r2SCAN meta-GGA gives the (100) surface of Ti₂MnGa (P4/mmm, #123) (top layer MnGa, then 2 Ti) a work function of 3.9 eV.